Simulation summary

According to PBEsol, substitutional W on the vanadium site in C₂TaV (P4/mmm, #123) (12.5% W doping) has an electronic DOS in a window of about ±0.4 eV centered on the Fermi energy of 0.482 states/eV per atom.

At the revPBE level, CuF₄Na₂ (P2₁/c, #14) shows a magnetization M of 0.14 Bohr magnetons per atom.

According to PBEsol, a 2D slab of STeTi (P3m1, #156) (thickness of 2 layers) (remark: doubtful) has an electronic DOS in a window of about ±0.2 eV centered on the Fermi energy of 0.406 states/eV per atom.

At the LDA level, a sheet of Ge2P2Te (P-3m1) (2 layers) shows a vacuum work function of 5.25 eV.

According to PBE, neutral Ga on the Al site in AlCu₂GaSe₄ (I-4, #82) (40-atom cell, chemical potentials of the pure elements) has an E_form of 0.59 eV.

According to PBE, the (001) surface of MgCuAl2 (Cmcm) (14.1 Å film) (remark: doubtful: it includes the strain energy of another functional's geometry) has a surface energy γ of 1.34 J m-2.

At the PBE level, the (110) surface of RuNiGe2 (P4/mmm) (6.5 Å film) shows an average nearest-neighbor distance of 2.537 angstrom, a film thickness (nucleus to nucleus) of 4.581 angstrom and a shortest interatomic contact of 2.449 angstrom.

According to HSE03, a thin film exposing the (0001) face of lithium bismuthide (thickness ~8 Å, Ag replacing the outermost Li atoms) has a theoretical band gap of 0.00 eV.

According to PBE, tetragonal rutile vanadium dioxide (001) (film thickness 5.6 Å) has a vacuum work function of 4.94 eV. In the lab, VO2 (P21/c) shows a work function of 4.81 eV.

At the PET-OMat-S (machine-learned potential) level, Fe₃Mn (P-6m2, #187) shows a mean atomic volume of 10.2 Å3/atom.

According to r2SCAN, CNTiW (P3m1, #156) has an electronic DOS in a window of about ±0.4 eV centered on the Fermi energy of 0.166 states/eV per atom, a spin polarization near the Fermi level of -9.07 % and a maximum site-projected spin moment of 0.738 Bohr magnetons.

According to PBEsol, GeSi₂ (010) (Imma, #74) (H-terminated 11.7 Å slab) has a valence band maximum below the vacuum level of 4.43 eV.